Compound  Symmetry  System  lab value  Functional  Remark  Result
rock-salt BaSe  -  pressurized to 0.5 GPa  BaSe (Fm-3m): bulk modulus = 43 GPa (high-pressure x-ray diffraction)  PET-OMat-S (machine-learned potential)  -  bulk elastic modulus 37 GPa
Pb2CoMgO4  P4/mmm  -  -  DFT-PBE  -  electronic DOS in a window of about ±0.2 eV centered on the Fermi energy 0.433 states/eV per atom; spin polarisation of the electronic states near the Fermi level -30.30 %; largest on-site spin moment 0.704 Bohr magnetons
SnGe  Pmma  +2.25% shear strain between [100] and [010]  -  DFT-PBE  -  energy relative to the unstrained structure 0.959 meV per atom; shear component of the stress tensor 0.445 GPa
RuSi  P-6m2  -  -  SevenNet-l3i5 (machine-learned potential)  -  lowest q = 0 optical phonon frequency ν_opt (minus sign if imaginary) 268.1 1/cm
SnHfS4  C2/m  -  -  rev-vdW-DF2  -  lattice constant a 13.23 angstrom; b 3.641 angstrom; lattice constant c 6.394 angstrom; density ρ 5.180 g/cm^3; average nearest-neighbor distance ⟨dNN⟩ 2.558 angstrom; interaxial angle β in the conventional cell 117.7 degrees
Al2BiScO6  R3  -  -  DFT-PBE  -  electron effective mass m* 0.64 m_e
Al2BiLa3O9  P4/mmm  -  -  vdW-DF  doubtful  electronic DOS in a window of about ±0.4 eV centered on the Fermi energy 0.333 states/eV per atom
Mg2GeSiO6  R3  -  -  DFT (r2SCAN)  -  lowest q = 0 optical phonon frequency ν_opt (minus sign if imaginary) 248.6 1/cm; average electronic part of the relative permittivity 3.197; n_avg (long-wavelength limit, mean over directions) 1.788; linear birefringence (e-ray index minus o-ray index) -0.066
Fe5Co2  Fmmm  +2.4% biaxial strain in the (001) plane, other dimensions held  -  DFT-PBE  -  electronic DOS in a window of about ±0.2 eV centered on the Fermi energy 0.753 states/eV per atom; spin polarisation of the electronic states near the Fermi level -32.50 %; largest on-site spin moment 2.703 Bohr magnetons; energy relative to the unstrained structure 15.77 meV per atom; ⟨σ∥⟩ (tension positive) 8.795 GPa
WHf2C3  I4/mmm  -  -  DFT-PBEsol  -  lowest q = 0 optical phonon frequency ν_opt (minus sign if imaginary) 129.3 1/cm
GaTlSeTe  Fmmm  ε_[100] = -1.6%, uniaxial  -  DFT-PBEsol  -  lattice constant a 6.493 angstrom; b 11.43 angstrom; lattice constant c 11.78 angstrom; density ρ 7.304 g/cm^3; average nearest-neighbor distance ⟨dNN⟩ 2.698 angstrom; min. Se–1NN distance 2.453 angstrom
YGa3In2N6  P3m1  -  -  HSE06@PBE  -  calculated Eg (direct) 1.595 eV